First-principles data

Within DFT (r2SCAN), a Zn atom (neighbours O at 1.97, 2.02, 2.03 and 2.21 Å; H at 1.75 Å; nearest metal Zn at 2.85 Å; 1.75 Å from the defect) at interstitial H (charge -1; as H on metal; nearest metals Zn at 1.8 Å, In at 1.8 Å, In at 2.6 Å, In at 3.2 Å and Ga at 3.3 Å) in non-crystalline InGaZnO4 (remark: not checked against measurements; a learned potential made the glass; usually not the lowest form at this charge; includes a lasting rearrangement of the glass; without the cell's charged background, about 0.2 eV higher per unit of positive charge; with the core hole its sign may differ) is found to have an initial-state Zn 1s binding-energy shift (relative to its element's mean in the defect-free film) of 0.20 eV and an initial-state Zn 1s binding-energy shift (relative to the same atom without the defect) of 0.18 eV.
Within r2SCAN with HSE06 band edges, a silver substitutional on cadmium in zinc-blende cadmium sulfide (remark: a further charge may be stable; this method missed its lab check) is found to have a highest stable charge of 0.00 e and a lowest stable charge of -1 e.
Within PBE0-D3(BJ) on r2SCAN+rVV10 geometries, the reaction Si-O + H2 → Si-H + H-O of one molecule with one Si-O bond in amorphous SiO2 with one OH group to six Si (modelled as Si36O75H6) (at one 1.63 Å bond picked for a low product, with the attacked Si bonded to 4 O, and the leaving O to 2 Si at an angle of 125° to the bond) (remark: not checked against measurements; the glass is a bond-switching model) is found to have an energy of the molecule beside the bond before it reacts (relative to the free gas and the empty glass) of 0.19 eV.
Within DFT (PBEsol), tetragonal ZrO2 in P42/nmc with Gd at 12.5% and Si at 6.25% of the cation sites and O vacancies at 3.12% of the O sites for charge neutrality (zero stress, one Zr26Gd4Si2O62 special quasirandom structure (SQS)) (remark: the same calculation in r2SCAN+rVV10 missed its lab check; the polar phase is strongly distorted; the tetragonal cell is distorted, and is tetragonal only on average) is found to have an energy relative to the polar Pca21 phase of -60.9 meV per formula unit.
GaN (wurtzite), Zn content 16.7% and Si content 16.7% of cation sites ((0001)-oriented film at 0% biaxial strain, single Ga32Zn8Si8N48 special quasirandom structure) was studied in r2SCAN+rVV10 (remark: not checked against measurements), where its electromechanical coupling kt² equals 1.4 %.
Within r2SCAN+rVV10, F2 at the mono-H-terminated Si(110) surface, one H per topmost Si (coverage 0.80 per nm², reacted: split into 2 × F (on Si), 1 F-F bond opened) is found to have a net Bader charge on the adsorbate's original atoms of -1.75 e and a vacuum level shift on adsorption of 0.36 eV.
the surface reaction CH3CH(ads) + O(ads) → CH2CH(ads) + OH(ads) on Ru(10-15) was studied in r2SCAN+rVV10//rev-vdW-DF2 (remark: not checked against measurements), where its reaction energy (each species adsorbed separately) equals -0.07 eV.
one N atom replacing one O atom in amorphous In-Ga oxide (In:Ga atomic ratio 2:1) (on a threefold-coordinated O site with Ga (1.92, 1.94 Å) and In (2.06 Å) neighbors in the pristine host) was studied in HSE06 (relaxed in HSE06) (remark: a learned potential made the glass; not checked against measurements, and a related check on crystals missed; the RPA puts such levels lower in energy; one site in one model; the glass itself moved as HSE06 relaxed it), where its transition level below conduction band (+1/-1) equals 0.05 eV.
adsorption system of Si2H6 on hydroxylated TiO2(001) (anatase), 4.7 terminal OH nm^-2 (molecularly adsorbed at 0.78 per nm²) was studied in rev-vdW-DF2//r2SCAN+rVV10 (remark: not checked against measurements; the real surface's reconstruction is left out; at best metastable, as a reacted form is lower in r2SCAN+rVV10), where its adsorption energy (negative if bound) equals -0.33 eV.
The reaction [C5H7O2]* + RuCp2 → C5H5* + [C5H7O2]Ru(C5H5)* (RuCp2 = bis(cyclopentadienyl)ruthenium) at a full inhibitor layer of acetylacetone (enol) (bound by Hacac → C5H7O2* + ½ H2; 3.4 per nm²) on bare (100) face of TiN (surface cell area 1.78 nm², p = 10 Pa) was studied in transition-state theory on r2SCAN+rVV10 (remark: not checked against measurements; from a constrained structure, not a true saddle; the final products' energy is unknown; with estimated vibrations), where its log10 of the net rate per site in s⁻¹, ignoring competing reactions (150 °C) equals -64.5, its log10 of the net rate per site in s⁻¹, ignoring competing reactions (250 °C) equals -52.1 and its log10 of the net rate per site in s⁻¹, ignoring competing reactions (350 °C) equals -43.6.
gaseous Cr(CO)5 (name: pentacarbonylchromium) was studied in B2GP-PLYP-D3(BJ)//ωB97X-D3(BJ) (remark: not checked against measurements; the double hybrid and the other functionals disagree; spin-contaminated), where its vertical electron affinity equals 0.99 eV.
Within r2SCAN+rVV10, amorphous Ta2O5 with 4.7 OH per nm² (remark: one small patch, and a learned potential made the glass; the surface is metastable, as it has a lower form; a thin slab's edges, which may be those of its other face) is found to have a valence band maximum relative to the vacuum level of -6.63 eV and a conduction band minimum relative to the vacuum level of -2.87 eV.
Within hybrid DFT (HSE06), an N vacancy close to the interface between SiO2 and the underlying Si3N4 (6.2 Å deep in the a-Si3N4 layer measured from interface 2, bonded to 3 Si) (remark: one site in one model; a nearby site is lower; a lower state of another sort isn't counted; includes a wider rearrangement of the stack; not converged with the cell's size; this method missed its lab check) is found to have an effective correlation energy U (charge +2) of -0.15 eV.
Within hybrid DFT (HSE06), Be on Si's site in 4H-SiC [P63mc] (on the hexagonal site of Si, net spin 2 μB at charge 0 and 1 μB at charge -1) (remark: the spin is unsure; from an extrapolated curve; such values missed their lab check) is found to have a relaxation energy (charge 0, from the geometry of charge -1) of 0.31 eV and a Huang Rhys factor (charge 0, from the geometry of charge -1) of 5.5.
Within LAK on r2SCAN geometries, an O atom (bonded to 1 Ga and 2 Zn; 3.82 Å from the defect) at interstitial H (charge +1; as a hydroxyl; nearest metals Zn at 2.2 Å, Ga at 2.5 Å, Ga at 2.8 Å, Zn at 2.8 Å and In at 3.0 Å) in non-crystalline In–Ga–Zn oxide with [In]:[Ga]:[Zn] = 3:1:2 (remark: such values missed their lab check; a learned potential made the glass) is found to have a quadrupole coupling C_Q of ¹⁷O of 1.97 MHz.
Interstitial silver (Ag_i) diffusion in tantalum [No. 229] was studied in optB86b-vdW on r2SCAN geometries (remark: not checked against measurements), where its solution energy at the highest saddle (against bulk Ag) equals 5.54 eV.